{"compound": "tetragonal Sc₄TiCd₅", "space_group": "P4/mmm", "method": "rev-vdW-DF2", "theoretical energy band gap [eV]": 0.00}
{"compound": "AgRbLi2Te2", "space_group": "P4mm", "method": "vdW-DF", "theoretical energy band gap [eV]": 0.17}